MACE-MPA-0 (machine-learned potential) gives FeRuTe4 (P2/m) a bulk modulus of 92 GPa.

SevenNet-0 (machine-learned potential) predicts that MoSi2-type AlAu2 (under 16 GPa) has a lowest optical phonon at the zone centre (negative if imaginary) of 74.99 cm⁻¹.

PBE+D3(BJ) predicts that MoVS2Se2 (P-6m2) (+1.5% biaxial strain in the (0001) plane) has a net moment of 0.1 μB/atom.

r2SCAN gives NaLi3H4 (Pmmm) a lattice constant a of 2.968 Å, a density of 1.049 g/cm³ and a mean distance to the nearest neighbour of 2.049 Å.

HSE06 gives LiAlO2 (R-3m) a computed band gap of 5.5 eV.

PW91 predicts that PbSn2Si (P3m1) (under 4.5 GPa) has a computed band gap of 0.0 eV.

PBEsol gives NaLaHfTiO6 (F-43m) (remark: doubtful) a hole mass (harmonic mean over directions) of 1.394 m_e.

PBE gives gamma-WO3 ((001) plane strained biaxially by +1.5%) (remark: doubtful) a hole mass (harmonic mean over directions) of 1.753 m_e.